Simulation summary

Formula, Case, Functional, Remark, "Core-level Si 2p3/2 binding energy (from the vacuum level of the adsorbate-free surface, calibrated to one measured line) [eV]", Core-level Si 2p3/2 binding-energy shift (relative to the substrate's own line) [eV]
bare β-Si3N4(10-10), "surface Si atom (bonded to 3 N, and to N of the adsorbate; 0.4 Å above the adsorbate-free surface's top heavy atom; Si-N 1.69 to 1.82 Å, Si-adsorbate N 1.72 Å) beside reacted Hf(NMe2)4 (split into C6H17HfN3 (on N and Si), H (on N) and C2H6N (on Si)), coverage 0.76 per nm²", HSE06 ΔSCF on r2SCAN+rVV10 geometries, "its lab check passed, but had no case like this; other products may be lower", 108.03, 0.59
"Si(100)-(2×1), with one OH and one H on each dimer, and every OH on the same side of the row", "surface Si atom (bonded to H and 2 Si, and to P of the adsorbate; 1.5 Å below the adsorbate-free surface's top heavy atom) beside reacted PCl3 (split into Cl2P (on Si) and Cl (on Si)), coverage 0.85 per nm²", PBEsol ΔSCF on r2SCAN+rVV10 geometries, "its lab check passed, but had no case like this; the surface is metastable, as it has a lower form; other products may be lower", 104.11, 0.40